## Li2PuN2 in No. 164
r²SCAN results
quadrupole coupling size (N): 0.211 MHz
highest NQR line (N): 0.189 MHz

## AgCrIO6 in P-31c
r²SCAN results
quadrupole coupling size (O): 7.93 MHz
highest NQR line (O): 2.25 MHz

## C20H11NO2 in No. 15
r2SCAN+rVV10 results
quadrupole coupling size (N): 3.92 MHz
highest NQR line (N): 3.00 MHz

## SrNiZn2Ga in No. 123
r²SCAN results
quadrupole coupling size (Ni): 3.37 MHz
highest NQR line (Ni): 1.68 MHz
field gradient Vzz (Zn): -10.9 ×10²¹ V/m²
field gradient's asymmetry (Zn): 0.02
quadrupole coupling size (Zn): 32.2 MHz
highest NQR line (Zn): 9.66 MHz

## Mg(NH3)2I2 in No. 12
r2SCAN+rVV10 results
quadrupole coupling size (N): 3.01 MHz
highest NQR line (N): 2.28 MHz
field gradient Vzz (I): -12.6 ×10²¹ V/m²
field gradient's asymmetry (I): 0.20
quadrupole coupling size (I): 210 MHz
highest NQR line (I): 62.5 MHz

## HfTi2NiCu2Al3 in No. 38
r²SCAN results
quadrupole coupling size (Ti): 18.9 MHz
highest NQR line (Ti): 3.89 MHz
field gradient Vzz (Ni): -3.93 ×10²¹ V/m²
field gradient's asymmetry (Ni): 0.09
quadrupole coupling size (Ni): 15.4 MHz
highest NQR line (Ni): 7.70 MHz

## LaGeSi in No. 71
r²SCAN results
quadrupole coupling size (Ge): 43.1 MHz
highest NQR line (Ge): 7.00 MHz
field gradient Vzz (Si): -2.79 ×10²¹ V/m²
field gradient's asymmetry (Si): 0.76

## BiMg2MnO6 in No. 146
r2SCAN+U results
quadrupole coupling size (Mn): 2.47 MHz
highest NQR line (Mn): 0.742 MHz

## CaIn2TiO6 in No. 146
r²SCAN results
quadrupole coupling size (Ti): 9.40 MHz
highest NQR line (Ti): 2.01 MHz

## C17H11MnN5S2 in No. 15
r2SCAN+rVV10 results
quadrupole coupling size (S): 33.4 MHz
highest NQR line (S): 16.7 MHz

## Pd2Pt3Ge2 in No. 12
r²SCAN results
quadrupole coupling size (Ge): 26.0 MHz
highest NQR line (Ge): 4.25 MHz

## Ta2PtSe4S2 in No. 12
r2SCAN+rVV10 results
quadrupole coupling size (S): 12.5 MHz
highest NQR line (S): 6.84 MHz

## Ti2Cr3Mn in R-3m
r²SCAN results
quadrupole coupling size (Cr): 3.85 MHz
highest NQR line (Cr): 1.97 MHz
field gradient Vzz (Mn): -1.86 ×10²¹ V/m²
field gradient's asymmetry (Mn): 0.00
quadrupole coupling size (Mn): 14.9 MHz
highest NQR line (Mn): 4.46 MHz

## RbK2AcCl6 in No. 14
r2SCAN+rVV10 results
quadrupole coupling size (K): 2.01 MHz
highest NQR line (K): 1.09 MHz
field gradient Vzz (Ac): 9.35 ×10²¹ V/m²
field gradient's asymmetry (Ac): 0.66

## Ba4PdBi in No. 15
r²SCAN results
quadrupole coupling size (Bi): 67.8 MHz
highest NQR line (Bi): 10.7 MHz

## Ca3MgAl in No. 63
r²SCAN results
quadrupole coupling size (Al): 0.937 MHz
highest NQR line (Al): 0.281 MHz

## NiPdTe3 in Pm
r²SCAN results
quadrupole coupling size (Pd): 19.9 MHz
highest NQR line (Pd): 5.58 MHz

## LaTiNbGe2 in No. 119
r²SCAN results
quadrupole coupling size (Ti): 11.7 MHz
highest NQR line (Ti): 2.49 MHz
field gradient Vzz (Nb): -0.98 ×10²¹ V/m²
field gradient's asymmetry (Nb): 0.37
quadrupole coupling size (Nb): 7.61 MHz
highest NQR line (Nb): 1.25 MHz

## Hf2Ni2Cu in Immm
r²SCAN results
quadrupole coupling size (Ni): 18.7 MHz
highest NQR line (Ni): 9.57 MHz
field gradient Vzz (Cu): 6.58 ×10²¹ V/m²
field gradient's asymmetry (Cu): 0.84
quadrupole coupling size (Cu): 35.0 MHz
highest NQR line (Cu): 19.5 MHz

## LaMg2Pd in No. 63
r²SCAN results
quadrupole coupling size (Mg): 2.98 MHz
highest NQR line (Mg): 0.853 MHz

## LaGaOS2 in No. 57
r²SCAN results
quadrupole coupling size (Ga): 19.7 MHz
highest NQR line (Ga): 11.4 MHz
field gradient Vzz (O): 5.56 ×10²¹ V/m²
field gradient's asymmetry (O): 0.49
quadrupole coupling size (O): 3.44 MHz
highest NQR line (O): 0.990 MHz

## Ba2BiTaS6 in No. 12
r2SCAN+rVV10 results
quadrupole coupling size (Bi): 48.3 MHz
highest NQR line (Bi): 8.01 MHz
field gradient Vzz (Ta): 2.77 ×10²¹ V/m²
field gradient's asymmetry (Ta): 0.26
quadrupole coupling size (Ta): 213 MHz
highest NQR line (Ta): 45.2 MHz

## Ba2Pd6AgB in No. 166
r²SCAN results
quadrupole coupling size (Pd): 113 MHz
highest NQR line (Pd): 32.9 MHz
field gradient Vzz (Ag): -14.2 ×10²¹ V/m²
field gradient's asymmetry (Ag): 0.00
field gradient Vzz (B): 0.00 ×10²¹ V/m²

## C10H14N8NiO2 in No. 12
r2SCAN+rVV10 results
quadrupole coupling size (O): 6.80 MHz
highest NQR line (O): 1.87 MHz

## Gd2Cr2C3 in No. 12
r²SCAN results
quadrupole coupling size (Cr): 5.16 MHz
highest NQR line (Cr): 2.63 MHz

## BaPdAuGaSn in No. 129
r²SCAN results
quadrupole coupling size (Ga): 11.4 MHz
highest NQR line (Ga): 5.68 MHz
field gradient Vzz (Sn): 6.21 ×10²¹ V/m²
field gradient's asymmetry (Sn): 0.00

## CsPdTe in No. 12
r2SCAN+rVV10 results
quadrupole coupling size (Pd): 73.5 MHz
highest NQR line (Pd): 19.8 MHz
field gradient Vzz (Te): -36.2 ×10²¹ V/m²
field gradient's asymmetry (Te): 0.15

## LiMnO(AsO4) in P-1
r2SCAN+U results
quadrupole coupling size (As): 22.4 MHz
highest NQR line (As): 12.3 MHz

## Ca2CoHfO6 in No. 14
r2SCAN+U results
quadrupole coupling size (Co): 143 MHz
highest NQR line (Co): 30.4 MHz
field gradient Vzz (Hf): -3.20 ×10²¹ V/m²
field gradient's asymmetry (Hf): 0.49
quadrupole coupling size (Hf): 261 MHz
highest NQR line (Hf): 54.5 MHz

## NbNi9As2 in No. 123
r²SCAN results
quadrupole coupling size (As): 10.8 MHz
highest NQR line (As): 5.39 MHz

## VOF in No. 14
r2SCAN+U results
quadrupole coupling size (O): 0.983 MHz
highest NQR line (O): 0.268 MHz
field gradient Vzz (F): -6.83 ×10²¹ V/m²
field gradient's asymmetry (F): 0.73

## La2Au4ZnGe3 in P-4m2
r²SCAN results
quadrupole coupling size (Zn): 7.90 MHz
highest NQR line (Zn): 2.37 MHz